hexagonal CaPt5 in P6/mmm, No. 191, r2SCAN structure by LAK => product ρλ of resistivity and mean free path (constant mean free path, along a) 14.6 ×10⁻¹⁶ Ω m², product ρλ of resistivity and mean free path (constant mean free path, along c) 8.56 ×10⁻¹⁶ Ω m², product ρλ of resistivity and mean free path (constant mean free path, from the conductivity's mean over directions) 11.8 ×10⁻¹⁶ Ω m²